DFT results

We ran r²SCAN+rVV10 on Na3Pb2TaSe6 (No. 12) and found that its calculated energy band gap is 0.9 eV.

We ran HSE06 hybrid DFT on Gd3ZnAlS7 (P63) and found that its calculated energy band gap is 3.2 eV.

We ran HSE06 hybrid DFT on C4H14B5NO11 (P-1) and found that its calculated energy band gap is 7.0 eV.

When Tl3OF (No. 11) is calculated with HSE06 hybrid DFT, the calculated energy band gap is 1.1 eV.

When Na2Tl2CoF6 (C2/m) is calculated with HSE06 hybrid DFT, the calculated energy band gap is 3.0 eV.

When BaMn2Bi2 (No. 139) is calculated with r²SCAN+rVV10, the calculated energy band gap is 0.4 eV.

We ran r²SCAN+rVV10 on Rb3SmTm2S6 (C2/m) (remark: 4f levels left out) and found that its calculated energy band gap is 2.6 eV.

When Ti6PdGe2 (P-62m) is calculated with r2SCAN meta-GGA, the calculated energy band gap is 0.0 eV.

We ran HSE06 hybrid DFT on CsLi3Ca4Br12 (No. 204) and found that its calculated energy band gap is 5.8 eV.

We ran HSE06 hybrid DFT on PdPtSi (No. 62) and found that its calculated energy band gap is 0.0 eV.

When MgAl2O4 (R3m) is calculated with r2SCAN meta-GGA, the calculated energy band gap is 5.3 eV.

We ran HSE06 hybrid DFT on MgZnGeO4 (No. 91) and found that its calculated energy band gap is 4.7 eV.

We ran GW (G0W0@r²SCAN) on ZrCuSiAs-type LaMnAsO and found that its calculated energy band gap is 1.5 eV. Experiment gives LaMnAsO (P4/nmm) a band gap of 1.1 eV (ZrCuSiAs type, approximate value).

When Fe2Sb3Se (No. 6) is calculated with HSE06 hybrid DFT, the calculated energy band gap is 0.0 eV.

We ran r2SCAN meta-GGA on NaIO3 (Pnma) and found that its calculated energy band gap is 4.2 eV.

We ran HSE06 hybrid DFT on Lu2Cu(SO4)2(TeO3)2 (P-1) and found that its calculated energy band gap is 4.4 eV.